Simulation summary

RuNiGe2 (P2_1) ((010) plane strained biaxially by -2.4%, remaining dimensions unchanged) was studied in DFT (PBEsol), where its ⟨d_NN⟩ equals 2.390 Å, its distance from ruthenium to the closest atom in its first coordination shell equals 2.398 Å and its longest Ru–neighbour distance in the first coordination sphere equals 2.964 Å.
Within DFT (PBE), AlN (aluminium nitride) (F-43m) ((110) plane strained biaxially by +1.6%, remaining dimensions unchanged) is found to have a ⟨d_NN⟩ of 1.921 Å, a distance from nitrogen to the closest atom in its first coordination shell of 1.921 Å and a longest N–neighbour distance in the first coordination sphere of 1.932 Å.
Within DFT (r2SCAN), SrPbTi2O6 (I4mm) (on the lattice of BaSrTi2O6) is found to have a ⟨d_NN⟩ of 2.051 Å and a mean bond length between the Pb site and its 12 nearest neighbours of 2.814 Å.
Within DFT (PBE), a 2D form of GeSSe (in the unit cell of SnSSe) is found to have a ⟨d_NN⟩ of 2.547 Å, a distance between the outermost atomic planes of 2.979 Å and a mean bond length between the Ge site and its 6 nearest neighbours of 2.586 Å.
TaVO4 (Cmmm) (in the unit cell of TaNbO4) was studied in DFT (PBE), where its ⟨d_NN⟩ equals 2.018 Å and its mean bond length between the V site and its 6 nearest neighbours equals 2.069 Å.
RhAl5 (Amm2) (+3% strain along [010], no Poisson relaxation) was studied in DFT (PBEsol), where its ⟨d_NN⟩ equals 2.669 Å, its distance from aluminum to the closest atom in its first coordination shell equals 2.612 Å and its longest Al–neighbour distance in the first coordination sphere equals 3.052 Å.
A 2D form of CuO (copper(II) oxide) was studied in DFT (PBEsol), where its ⟨d_NN⟩ equals 1.942 Å, its distance between the outermost atomic planes equals 2.729 Å, its lattice parameter along the a axis equals 2.747 Å and its mean bond length between the Cu site and its 3 nearest neighbours equals 1.942 Å.
Within DFT (PBEsol), La2NiSi3 (P-6m2) (on the lattice of Nd2NiSi3) is found to have a ⟨d_NN⟩ of 2.555 Å and a mean bond length between the La site and its 12 nearest neighbours of 3.090 Å.
Within DFT (PBEsol), ZrZn2Al (P4/mmm) (in the unit cell of ZrZn2Ga) is found to have a ⟨d_NN⟩ of 2.802 Å and a mean bond length between the Al site and its 12 nearest neighbours of 2.832 Å.
A 2D form of ordered Sn0.25Ge0.75Se (biaxial in-plane strain ε = +0.8%) was studied in DFT (PBE), where its ⟨d_NN⟩ equals 2.580 Å, its distance between the outermost atomic planes equals 2.754 Å, its distance from selenium to the closest atom in its first coordination shell equals 2.528 Å and its longest Se–neighbour distance in the first coordination sphere equals 3.147 Å.
Y2Se2HI (Pmm2) ((010) plane strained biaxially by +3%, remaining dimensions unchanged) was studied in DFT (PBEsol), where its ⟨d_NN⟩ equals 2.559 Å, its distance from iodine to the closest atom in its first coordination shell equals 2.999 Å and its longest I–neighbour distance in the first coordination sphere equals 2.999 Å.
Within DFT (PBEsol), HfSiO4 (hafnium orthosilicate) (I4_1/a) (in the unit cell of HfGeO4) is found to have a ⟨d_NN⟩ of 1.767 Å and a mean bond length between the Si site and its 4 nearest neighbours of 1.684 Å.
Within DFT-LDA, RbAu5 (P6/mmm) (in the unit cell of BaAu5) is found to have a ⟨d_NN⟩ of 2.854 Å and a mean bond length between the Rb site and its 18 nearest neighbours of 3.500 Å.
ordered Mg0.4Zn0.6O (Imm2) (-4.5% strain along [100], no Poisson relaxation) was studied in DFT (PBEsol), where its ⟨d_NN⟩ equals 1.939 Å, its distance from oxygen to the closest atom in its first coordination shell equals 1.930 Å and its longest O–neighbour distance in the first coordination sphere equals 1.954 Å.
Within DFT (PBEsol), BaW6O18 (P6mm) ((0001) plane strained biaxially by +3%, remaining dimensions unchanged) is found to have a ⟨d_NN⟩ of 1.966 Å, a distance from oxygen to the closest atom in its first coordination shell of 1.889 Å and a longest O–neighbour distance in the first coordination sphere of 1.975 Å.
MoRu3 (Imm2) (+1.5% strain along [001], no Poisson relaxation) was studied in DFT (PBEsol), where its ⟨d_NN⟩ equals 2.652 Å, its distance from ruthenium to the closest atom in its first coordination shell equals 2.649 Å and its longest Ru–neighbour distance in the first coordination sphere equals 2.761 Å.